Simulation summary

PBE0-D3(BJ) gives gaseous Se(vinyl)2 a dipole moment of 0.80 D, a HOMO energy of -6.12 eV, a calculated HOMO-LUMO gap of 5.58 eV, a zero-point energy of 223.2 kJ/mol, a standard entropy at 298 K of 344 J/(mol K) and a harmonic wavenumber of the strongest infrared band of 1666 cm-1.
rev-vdW-DF2 gives SiF adsorbed on Ir(211) a shortest bond from adsorbate Si to surface Ir of 2.41 Å and a F-Si bond length within the adsorbate of 1.60 Å.
r2SCAN-D4/SMD//B3LYP-D4 with no outer waters predicts that the aqueous conversion of [Sn(C5H7O2)(H2O)2]⁺ (distorted seesaw, singlet, ligand bound by 2 carbonyl O) to [Sn(C5H7O2)(H2O)3]⁺ (square pyramidal, singlet, ligand bound by 2 carbonyl O) (balanced by liquid water; ligand, in any protonation state: acetylacetonate) (remark: not checked against measurements) has a standard Gibbs energy change at 25 °C of 13.8 kJ/mol.
PBEsol on r2SCAN+rVV10 geometries gives anatase-type TiO2 doped with 1 Ti-site Ga and 1 O-site Cl per 8 formula units (stress-free P1 structure, lowest-energy arrangement identified, parent anatase axes, a ≤ b) (remark: not checked against measurements) a mean Born effective charge of Cl along a of -0.48 e, a mean Born effective charge of Cl along b of -2.51 e, a mean Born effective charge of Cl along c of -1.09 e, a mean Born effective charge of O along a of -3.04 e, a mean Born effective charge of O along b of -2.37 e and a mean Born effective charge of O along c of -2.66 e.
transition-state theory on optB88-vdW//r2SCAN+rVV10 gives the reaction SiH2(NEt2)2 → SiH(NEt2)2* + H* (SiH2(NEt2)2 = bis(diethylamino)silane) at a full inhibitor layer of (dimethylamino)trimethylsilane (bound by SiMe3(NMe2) → SiC5H14N* + ½ H2; 2.0 per nm²), less one molecule per cell, on bare Mo(110) (1.54 nm² cell, gas at 10 Pa) (remark: not checked against measurements; with estimated vibrations) a Arrhenius activation energy of the reaction from the adsorbed state (250 °C) of 0.14 eV, a log10 of the rate constant of the reaction from the adsorbed state in s⁻¹ (250 °C) of 11.7, a log10 of the reverse rate constant in s⁻¹ (250 °C) of 9.4 and a log10 of the reaction probability per collision (250 °C) of 0.0.
PBEsol gives tetragonal (P42/nmc) HfO2:Al with Al at a cation-site fraction of 12.5% and compensating V_O at an O-site fraction of 3.12% (cell and ions relaxed to zero stress, single Hf28Al4O62 SQS cell) (remark: the same calculation in r2SCAN+rVV10 missed its lab check; the tetragonal cell is distorted, and is tetragonal only on average) a mean static permittivity (at fixed strain) of 32.3, a lowest principal static permittivity (at fixed strain) of 19.9, a middle principal static permittivity (at fixed strain) of 28.8 and a highest principal static permittivity (at fixed strain) of 48.3.
DD-r2SCAN predicts that an O dopant on a C site (O_{C}) in 4H-silicon carbide (at the h site of C, total magnetic moment 0 μ_B for q = +2 and 1 μ_B for q = +1) (remark: such values missed their lab check) has a vertical emission energy if radiative (electron capture at charge +2) of 0.75 eV, a vertical photoionization energy (electron release from charge +1) of 2.06 eV, a vertical emission energy if radiative (hole capture at charge +1) of 1.44 eV and a vertical photoionization energy (hole release from charge +2) of 2.76 eV.
transition-state theory on rev-vdW-DF2//r2SCAN+rVV10 predicts that the reaction HfCl4 → HfCl3* + Cl* at a full inhibitor layer of 1,3-diisopropylimidazol-2-ylidene (bound by IiPr → C9H15N2* + ½ H2; 1.3 per nm²), less one molecule per cell, on clean tungsten (110) surface (10 Pa gas pressure, 1.48 nm² cell) (remark: not checked against measurements; from a constrained structure, not a true saddle; the product can fall back, so it assumes a further step that takes 1 s; with estimated vibrations) has a log10 of the net rate per site in s⁻¹, ignoring competing reactions (150 °C) of -4.7, a log10 of the net rate per site in s⁻¹, ignoring competing reactions (250 °C) of -3.7 and a log10 of the net rate per site in s⁻¹, ignoring competing reactions (350 °C) of -3.1.
r2SCAN predicts that Cu substituting for Si at the Σ5 (310)[001] symmetric tilt grain boundary in diamond-cubic Si (most stable site, charge 0, one solute atom per 0.94 nm²) has a shortest Cu-Si distance from the solute of 2.30 Å, a Bader charge of the Cu solute of -0.35 e, a Hirshfeld magnetic moment of the Cu solute of 0.16 μB and a Voronoi volume of the Cu solute of 20.2 Å³.
HSE06 predicts that O_i in an Mo(110)/a-Al2O3/Mo(110) stack (3.8 Å from the outermost electrode plane at interface 1, in a-Al2O3, 8.9×10¹³ cm⁻²) (remark: one site in one model; includes another atom's leaving its site; includes a wider rearrangement of the stack; only one void was searched; not checked against measurements) has a formation energy at the electrode's Fermi level (against O2 molecules) of -2.45 eV.
HSE06 gives monoclinic (P21/c) ZrO2 with S on 3.12% of the anion sites (Zr32O62S2 supercell, zero stress) (remark: not checked against measurements) a shortest edge of the pseudocubic cell of 5.164 Å, a middle edge of the pseudocubic cell of 5.263 Å and a longest edge of the pseudocubic cell of 5.273 Å.
rev-vdW-DF2 gives an adlayer of cod on Al/Ir-terminated IrAl(110) (1.79 nm² cell, cod: 1,5-cyclooctadiene) (remark: not checked against measurements; a forced packing, past saturation) a mean adsorption energy per adsorbate (negative if bound) (3.9 per nm²) of -0.68 eV and a mean adsorption energy per adsorbate (negative if bound) (4.5 per nm²) of 0.37 eV.
r2SCAN gives a free-standing [110] nanowire (d = 0.48 nm) of RuSi (ruthenium monosilicide) (Pm-3m) (Ru3Si3 per period, 6 atoms in total) a mean change in bond length on relaxing from the ideal cut of -5.6 % and a largest distance between nuclei across the wire of 3.7 Å.
a mean-field microkinetic model on rev-vdW-DF2 (worse than guessing on published processes) gives thermal ALD of RuAl on Al-terminated RuAl(100) from Ru(Me-amd)2(CO)2, then AlH3(N(CH3)3) (doses: 10 Pa for 2 s then 100 Pa for 10 s, with 5 s purges, Me-amd: N,N'-dimethylacetamidinate) (remark: this model missed its lab check; depends on steps whose barriers are unknown; growth from the precursor alone may be false; the precursor already loosens a ligand as it lands; the model has no sink for the precursor's carbon, so any that stays limits growth; some by-products' volatility is assumed; no growth of RuAl, with solid C favoured; that may be false, as this functional puts deposition too far uphill; not yet steady) a net Al growth per cycle (100 °C) of 0.0068 atoms/nm² and a net Ru growth per cycle (100 °C) of 0.00 atoms/nm².
B2GP-PLYP-D3(BJ)//ωB97X-D3(BJ) gives the dissociation of GaClI into GaCl and I in the gas phase (remark: not checked against measurements) a bond dissociation energy at 0 K of 0.95 eV.
ωB97X-D3(BJ) predicts that gaseous GaH2Cl⁻ (doublet, anion of: chlorodihydridogallium) has a Ga-H distance (center to ligand) of 1.614 Å, a Ga-Cl distance of 2.313 Å, a Cl-Ga-H angle of 106 degrees and a H-Ga-H angle of 115 degrees.
LAK predicts that the Al_Hf substitutional defect in the W(110)/m-HfO2(010)/W(110) heterostructure (interface 1, 3.0 Å from the electrode's outermost plane, site with 5 O neighbours, 9.4×10¹³ per cm²) (remark: one site in one model; only its sign was checked against measurements) has a shift of the electron barrier (positive if the effective work function rises) of 0.05 eV.
rev-vdW-DF2 predicts that the reaction CH3CCHCCH2* → CH2CCHCCH2* + H* on Si-terminated PtSi(011) (axes b < a < c) (remark: not checked against measurements) has a reaction energy (each species adsorbed separately) of 0.54 eV.
r2SCAN predicts that a Zn atom (bonded to 4 O; 3.39 Å from the defect) at an O vacancy holding one H (charge +1; as H on metal; the missing O was bonded to 2 Ga and 1 Zn; nearest metals Ga at 1.7 Å, Zn at 2.9 Å, Ga at 3.0 Å, Zn at 3.4 Å and Zn at 3.4 Å) in a-Ga-Zn-O (cation ratio Ga:Zn = 1:2) (remark: not checked against measurements; a learned potential made the glass; without the cell's charged background, about 0.2 eV higher per unit of positive charge; with the core hole its sign may differ) has an initial-state Zn 1s binding-energy shift (relative to its element's mean in the defect-free film) of 0.69 eV and an initial-state Zn 1s binding-energy shift (relative to the same atom without the defect) of -0.01 eV.
r2SCAN predicts that an O atom (neighbours Ga at 1.86 Å (which has 4 O), Ga at 1.87 Å (5 O), Ga at 1.90 Å (4 O); 2.49 Å from the defect) at an O vacancy holding one H (charge +1; as H on metal; the missing O was bonded to 3 Ga; nearest metals Ga at 1.8 Å, Ga at 2.2 Å, Ga at 2.3 Å, Ga at 2.8 Å and Ga at 3.4 Å) in a-In-Ga-O (cation ratio In:Ga = 1:5) (remark: not checked against measurements; a learned potential made the glass; without the cell's charged background, about 0.2 eV higher per unit of positive charge; with the core hole its sign may differ) has an initial-state O 1s binding-energy shift (relative to its element's mean in the defect-free film) of 0.32 eV and an initial-state O 1s binding-energy shift (relative to the same atom without the defect) of 0.45 eV.
rev-vdW-DF2 predicts that an interstitial carbon impurity just beneath the (111) face of palladium (C areal density 1.7 nm⁻², energetically preferred site between 2.15 and 4.3 Å deep) has a vibrational frequency of C in the fixed host (lowest of three modes) of 510 cm⁻¹, a vibrational frequency of C in the fixed host (middle of three modes) of 513 cm⁻¹ and a vibrational frequency of C in the fixed host (highest of three modes) of 520 cm⁻¹.
a collision-limit estimate on ωB97M(2)//PBE0-D3(BJ) with Lindemann falloff predicts that the gas-phase reaction Al(CH3CH(CH2)CH3)2(MeCp) → Al(CH3CH(CH2)CH3)2 + MeCp (remark: not checked against measurements) has a log10 of an upper bound on the rate constant in s⁻¹ (300 °C, in 100 Pa of N2) of -10.7.
r2SCAN + SOC + Boltzmann transport with a constant mean free path gives ε1-copper germanide (Pmmn) (r²SCAN geometry, a < c < b setting) (remark: the same calculation in r2SCAN missed its lab check) an ordinary weak-field Hall coefficient at 295 K (negative if electron-like) (field along a) of 1.96 ×10⁻¹⁰ m³/C, an ordinary weak-field Hall coefficient at 295 K (negative if electron-like) (field along b) of 0.767 ×10⁻¹⁰ m³/C, an ordinary weak-field Hall coefficient at 295 K (negative if electron-like) (field along c) of 1.27 ×10⁻¹⁰ m³/C and an ordinary weak-field Hall coefficient at 295 K (negative if electron-like) (averaged over directions) of 1.33 ×10⁻¹⁰ m³/C.
r2SCAN+rVV10 gives CH4 adsorption on Ge(100)-2×1 with a single Cl on each atom of every dimer (non-dissociative adsorption, θ = 0.78 nm⁻²) (remark: not checked against measurements) an adsorption energy (negative if bound) of -0.11 eV.
r2SCAN gives interstitial Ti (Ti_{i}) in cubic diamond (carbon) a Bader charge of the Ti atom (defect charge +2) of 1.50 e, a Bader charge of the Ti atom (defect charge +1) of 1.44 e, a Bader charge of the Ti atom (defect charge 0) of 1.41 e, a Bader charge of the Ti atom (defect charge -1) of 1.39 e and a Bader charge of the Ti atom (defect charge -2) of 1.36 e.
HSE06 on r2SCAN geometries predicts that an O atom (bonded to 1 In and 3 Zn; 2.85 Å from the defect) at an O vacancy holding one H (charge -1; as H on metal; the missing O was bonded to 4 Zn; nearest metals Zn at 1.3 Å, Zn at 1.7 Å, Zn at 1.7 Å, Zn at 2.8 Å and In at 3.3 Å) in a-In-Zn-O (cation ratio In:Zn = 1:3) (remark: such values missed their lab check; a learned potential made the glass; it may ionize in a larger cell; metals trap two of the electrons, and in HSE06 such forms are almost never as stable as charge +1; includes a lasting rearrangement of the glass) has a quadrupole coupling C_Q of ¹⁷O of 2.44 MHz.
PBEsol ΔSCF on r2SCAN+rVV10 geometries predicts that a Zr atom (bonded to 4 O) of gaseous tetrakis(tert-butoxo)zirconium (Zr(OtBu)4) (isolated gas-phase molecule) (remark: its lab check passed, but lacked some of these elements; less sure for a transition metal in a compound) has a core-level Zr 3d5/2 binding-energy shift (relative to Zr bonded to 4 Cl in gaseous ZrCl4) of -2.83 eV.
LAK on r2SCAN geometries predicts that an O atom (bonded to 3 In; to 4 In without the defect; 2.83 Å from the defect) at interstitial H (charge +1; as a hydroxyl; nearest metals In at 2.5 Å, In at 2.6 Å, In at 2.7 Å, In at 2.7 Å and In at 2.7 Å) in amorphous form of In2O3 (remark: such values missed their lab check; a learned potential made the glass) has a quadrupole coupling C_Q of ¹⁷O of 2.36 MHz.
PBE0-D3(BJ) on r2SCAN+rVV10 geometries gives the reaction Ge-O + H2 → Ge-H + H-O of one molecule with one Ge-O bond in amorphous GeO2 network (at a typical Ge–O–Ge linkage of 126°, breaking bond 1.76 Å, target Ge bonded to 4 O, leaving O to 2 Ge) (remark: the same calculation in r2SCAN+rVV10 missed its lab check on reaction energies; a learned potential made the glass; reducing the cations instead may be far more favourable) a reaction energy (from the free gas and the empty glass, negative if favourable) of 0.41 eV.
RPBE on r2SCAN geometries gives Pt substituting for Al at the (112) antiphase boundary in NiAl (nickel monoaluminide) (Pm-3m) (displacement vector 1/2[11-1]) (remark: not checked against measurements; may be too low, as whole planes slid) a segregation energy (on the site nearest the fault plane, negative if bound) of -0.704 eV.
LAK on r2SCAN geometries gives a Ga atom (bonded to 4 O at 1.80 to 1.90 Å) in amorphous In-Ga oxide (In:Ga = 1:1) (defect-free, quenched sample 4) (remark: such values missed their lab check; a learned potential made the glass) a quadrupole coupling C_Q of ⁷¹Ga of 22.9 MHz.
rev-vdW-DF2 predicts that the reaction CH3C* → CH3* + C* on Si-terminated ZrSi2(021) (axes c < a < b) (remark: this method missed its lab check) has an activation barrier from the adsorbed reactant of 1.54 eV.